crystal & functional & result \\
\hline
Pm-3m FeCo(110) on R-3m KErS2(10-14) & r2SCAN+rVV10 & smallest cross-interface atomic separation 2.40 Å; interfacial dipole shift 2.21 eV \\
β-MoTe$_2$(001) deposited on monoclinic yttrium orthosilicate (10$\bar{1}$) & r2SCAN+rVV10 & smallest cross-interface atomic separation 3.02 Å; interfacial dipole shift -0.82 eV \\
Fm-3m TbTe(100) on P63/mmc MnTe(11-20) & r2SCAN+rVV10 & smallest cross-interface atomic separation 3.15 Å; interfacial dipole shift -0.82 eV \\
tetragonal diplatinum silicide (101) deposited on scheelite hafnium germanate (001) & r2SCAN+rVV10 & smallest cross-interface atomic separation 2.27 Å; interfacial dipole shift 0.33 eV \\
cubic V$_3$Ge(100) deposited on normal spinel magnesium indium sulfide (100) & r2SCAN+rVV10 & smallest cross-interface atomic separation 2.29 Å; interfacial dipole shift -1.32 eV \\
C49 hafnium digermanide (010) deposited on cubic lead titanate (110) & r2SCAN+rVV10 & smallest cross-interface atomic separation 1.93 Å; interfacial dipole shift 0.35 eV \\
hexagonal indium nitride (10$\bar{1}$0) deposited on silica(110) [I$\bar{4}$2d] & r2SCAN+rVV10 & smallest cross-interface atomic separation 1.70 Å \\
P4/nmm WO3(001) on Cmc21 SrBi2Ta2O9(100) & r2SCAN+rVV10 & smallest cross-interface atomic separation 1.95 Å \\
trigonal discandium carbide (0001) deposited on orthorhombic Bi$_2$MoO$_6$(110) & r2SCAN+rVV10 & smallest cross-interface atomic separation 2.02 Å; interfacial dipole shift 0.23 eV \\
tetragonal molybdenum disilicide (101) deposited on monoclinic Ba$_2$ZnO$_3$(001) & r2SCAN+rVV10 & smallest cross-interface atomic separation 1.68 Å; interfacial dipole shift 2.80 eV \\
Fm-3m NiSi2(111) on P2/c LuTaO4(010) & r2SCAN+rVV10 & smallest cross-interface atomic separation 1.77 Å; interfacial dipole shift 1.16 eV \\
hexagonal chromium aluminum carbide (10$\bar{1}$0) deposited on cubic gallium nitride (110) & r2SCAN+rVV10 & smallest cross-interface atomic separation 1.87 Å; interfacial dipole shift 0.09 eV \\